orthorhombic LiInF<sub>4</sub> (lithium indium fluoride) (Pbcn, no. 60), (010) facet, 5.9 Å film | SevenNet-0+D3(BJ) (machine-learned potential) | surface energy σ 0.52 J m-2
orthorhombic intermetallic CoFe(100) (Cmmm, no. 65), 4.2 Å film | LDA (remark: doubtful: it includes the strain energy of another functional's geometry) | surface energy σ 3.28 J m-2
rhombohedral sodium bismuth sulfide (NaBiS<sub>2</sub>) (R-3m, no. 166), (11-20) facet, 12.2 Å film | PBE | surface energy σ 0.40 J m-2
tetragonal intermetallic RuNiAgAl<sub>2</sub>(110) (I4mm, no. 107), 8.4 Å film | PET-OMat-S (machine-learned potential) | surface energy σ 1.64 J m-2